First-principles data

Task: estimate the PBEsol ΔSCF on r2SCAN geometries result for Si$_{B}$–Mg$_{B}$ in h-BN (P6$_{3}$/mmc) (at the measured lattice, charge 0, atom: Mg with 4 N at 1.89 to 2.30 Å, part of the defect) (remark: such values missed their lab check, which had only other elements; the frozen core may make Mg's shifts 10 to 20% too large).
Answer: ΔE$_{B}$(Mg 2p) relative to Mg_B (q = -1) 1.42 eV

Task: estimate the r2SCAN ΔSCF result for B$_{Mg}$–B$_{Mg}$ in MgO (charge +2, atom: Mg with 6 O at 2.00 to 2.19 Å and 1 B at 2.41 Å, 2.4 Å from the defect) (remark: such values missed their lab check, which had only other elements; the frozen core may make Mg's shifts 10 to 20% too large).
Answer: Mg 2p binding energy shift with respect to the pristine bulk 0.93 eV, initial-state component of the magnesium 2p XPS chemical shift, referenced to the defect-free host 0.95 eV and screening contribution to the Mg 2p binding-energy shift with respect to the pristine crystal -0.02 eV

Q: What does HSE06 ΔSCF on r2SCAN geometries give for Mg$_{Cu}$–Mg$_{Cu}$ in cuprite (Cu$_{2}$O) (charge +2, atom: Mg with 4 O at 2.00 to 2.03 Å, part of the defect) (remark: such values missed their lab check, which had only other elements; the frozen core may make Mg's shifts 10 to 20% too large)?
A: The ΔE$_{B}$(Mg 2p) relative to Mg_Cu (q = +1) is 0.88 eV.

Task: estimate the HSE06 ΔSCF on r2SCAN geometries result for Sr$_{Hf}$–Mg$_{Hf}$ in HfO$_{4}$Zr (Pc) (polar orthorhombic phase, Hf and Zr in alternate (001) planes, charge 0, atom: Mg with 7 O at 1.99 to 2.49 Å, part of the defect) (remark: such values missed their lab check, which had only other elements; the frozen core may make Mg's shifts 10 to 20% too large).
Answer: ΔE$_{B}$(Mg 2p) relative to Mg_Hf (q = -2) 0.22 eV

Task: estimate the r2SCAN ΔSCF result for Te$_{As}$–Mg$_{Ga}$ in AsGa (charge 0, atom: Mg with 3 As at 2.51 Å and 1 Te at 2.75 Å, part of the defect) (remark: such values missed their lab check, which had only other elements; one k-point can split like atoms by about 0.3 eV; the frozen core may make Mg's shifts 10 to 20% too large).
Answer: ΔE$_{B}$(Mg 2p) relative to Mg_Ga (q = -1) 0.48 eV, initial-state component of the Mg 2p XPS chemical shift, referenced to magnesium substituting for gallium in the -1 charge state 0.47 eV and core-hole screening contribution to the Mg 2p binding-energy shift with respect to substitutional Mg_Ga with charge -1 0.01 eV

Q: What does PBEsol ΔSCF on r2SCAN geometries give for Mg$_{Al}$–Ga$_{Al}$ in AlN (charge -1, atom: Mg with 4 N at 2.01 to 2.05 Å, part of the defect) (remark: such values missed their lab check, which had only other elements; the frozen core may make Mg's shifts 10 to 20% too large)?
A: The ΔE$_{B}$(Mg 2p) relative to Mg_Al (q = -1) is -0.01 eV.